Simulation summary

Crystal, Symmetry, Theory, Unit-cell parameter a [Å], b [Å], Unit cell dimension c [Å], ρ_calc [g/cm^3], Average nearest-neighbor distance [Å], Average distance between In and its 12 nearest neighbours [Å]
Hf₃Ti₃In₂, #25, r²SCAN, 4.947, 5.916, 5.457, 9.447, 2.939, 3.051